DFT results

When a surface F atom (bonded to Al, and to Si of the adsorbate; 0.1 Å below the adsorbate-free surface's top heavy atom) beside intact adsorbed SiCl4 on AlN(0001) with 0.75 F per top-layer Al atom (adsorbed at an areal density of 1.00/nm²) is calculated with r2SCAN+rVV10 (remark: the slab has an unscreened polarization field; at best metastable, as a reacted form is lower; a bond of the surface opens), the bond length F-Al is 1.86 Å and the bond length F-Si (to the adsorbate) is 1.67 Å.